Computed values

According to PBEsol, VCuI2F in P2/m, #10 has a mean distance from the I site to its 4 nearest neighbours of 2.749 Å.